Simulation summary

[r²SCAN] Ru [P63/mmc], nearest-neighbor N_{i}–V_{Ru} pair: relaxation volume (216-site supercell) = 2.2 Å³, distance from the defect atom to the nearest Ru atom = 1.97 Å, distance from the N defect atom to the center of the vacant site = 1.76 Å, Bader charge of the N defect atom = -1.04 e
[rev-vdW-DF2 on r2SCAN+rVV10 geometries] normal-density SiO2 continuous random network generated by bond switching, reaction Si-O + HBr → Si-Br + H-O of one molecule with one Si-O bond, one representative site, d(Si–O) = 1.6 Å, ∠Si–O–Si = 147°, attacked Si bound to 4 O, leaving O to 2 Si (remark: not checked against measurements; the glass is a bond-switching model): energy of the molecule beside the bond before it reacts (relative to the free gas and the empty glass) = 0.13 eV
[LAK on r2SCAN geometries] amorphous indium-zinc oxide (1:1 In:Zn), O atom (bonded to 1 In and 3 Zn at 1.88 to 2.13 Å), sample 7, generated by quenching, no defect introduced (remark: such values missed their lab check; a learned potential made the glass): quadrupole coupling C_Q of ¹⁷O = -1.85 MHz
[r²SCAN] amorphous InGaZnO_x (In/Ga/Zn molar ratio 2/1/3), O atom (bonded to 3 In and 1 Zn; 3.12 Å from the defect) at interstitial H (charge +1; as a hydroxyl; nearest metals In at 2.4 Å, Zn at 2.4 Å, Zn at 2.5 Å, Zn at 2.6 Å and Zn at 2.7 Å) (remark: such values missed their lab check; a learned potential made the glass): quadrupole coupling C_Q of ¹⁷O = 1.92 MHz, field-gradient asymmetry η = 0.88
[rev-vdW-DF2] amorphous InGaZnO4 with 6.9 OH per nm², band of the Si-N stretch of NH bonded to C and Si (mixed with the rock of SiH2 bonded to N and O; one mode per cell) at the reacting site before the step O-H* + O-SiH2(NHtBu)* → (O)2SiH2* + tBuNH2 (earlier: SiH2(NHtBu)2 binds at O-H and loses NHtBu as tBuNH2), 1.2 nm² cell (remark: one small patch, and a learned potential made the glass): mean length of the stretching bonds = 1.758 Å
[HSE06] N on O's site with added H near the interface of amorphous HfO2 on amorphous InGaZn4O7, 6.7 Å into the amorphous InGaZn4O7 from interface 1 (remark: one site in one model; the passivant doesn't stay bonded at the defect; its depth differs with its charge): net spin moment (charge state +5) = 1 μB, largest Hirshfeld spin of one atom, on N (charge state +5) = 0.52 μB
[RPBE on rescaled r2SCAN geometries] Al3Ti [I4/mmm], free-standing 1.83 nm thick (101) film, D022 structure, 21 atomic layers, both faces Al-terminated and cut 0.87 Å above the next Al layer, 300 K, current along [1-1-1] (remark: not checked against measurements): ballistic conductance per width (Fermi level shifted by -0.2 eV) = 11.7 G₀/nm, ballistic conductance per width (Fermi level shifted by -0.1 eV) = 10.8 G₀/nm, ballistic conductance per width (Fermi level shifted by +0.1 eV) = 8.18 G₀/nm, ballistic conductance per width (Fermi level shifted by +0.2 eV) = 6.93 G₀/nm
[r²SCAN] Al3Zr [I4/mmm], suspended 1.36 nm diameter [110]-oriented nanowire, D0₂₃ structure, 48 atoms per repeat unit, composition Al36Zr12 (remark: magnetic here, unlike the bulk, perhaps spuriously; functionals differ widely on its moments; its moments gain little, and may vanish with more k-points): largest atomic magnetic moment = 0.37 μB, lowest atomic magnetic moment (negative if opposed to the largest) = -0.10 μB, net sum of the atomic magnetic moments (per 48-atom cell) = 1.12 μB
[r²SCAN] amorphous InGaZnO_x (In/Ga/Zn molar ratio 10/1/1), O atom (bonded to 3 In and 1 Zn; 3.32 Å from the defect) at an O vacancy holding one H (charge -1; as H on metal; the missing O was bonded to 4 In; nearest metals In at 2.0 Å, In at 2.4 Å, Zn at 2.6 Å, In at 2.8 Å and In at 2.8 Å) (remark: not checked against measurements; a learned potential made the glass; it may ionize in a larger cell; metals trap two of the electrons, and in HSE06 such forms are almost never as stable as charge +1; includes a lasting rearrangement of the glass; without the cell's charged background, about 0.2 eV higher per unit of positive charge; with the core hole its sign may differ): initial-state O 1s binding-energy shift (relative to its element's mean in the defect-free film) = 0.34 eV, initial-state O 1s binding-energy shift (relative to the same atom without the defect) = 0.05 eV
[optB88-vdW//rev-vdW-DF2] the reaction TaF5* → TaF4* + F* on Si-terminated TaSi2(10-12) precovered with 7.9 Cl per nm², 1.53 nm² cell (remark: the same calculation in rev-vdW-DF2 missed its lab check on clean surfaces' barriers; the surface itself rearranges; counts from the reactant's rearranged layer; the top may be too high, as its layer is in a higher form than the reactant's; may include a further rebuilding of the surface): energy of the transition state relative to the gas-phase reactant = 1.15 eV
[CCSD(T)//ωB97X-D3(BJ)] gas-phase dissociative ionization e⁻ + SnCl3(NMe2) → SnCl3⁺ + NMe2 + 2 e⁻ (remark: not checked against measurements): thermochemical threshold energy at 0 K = 11.29 eV
[rev-vdW-DF2//r2SCAN+rVV10] initially clean Ir(100) after adsorption of 13.6 I atoms per nm², reaction I(g) → I(surface), lateral cell area of 1.18 nm² (remark: r2SCAN+rVV10 missed its lab check; a rebuilt layer, which a real surface needn't reach): mean reaction energy (from zero up to this coverage) = -2.20 eV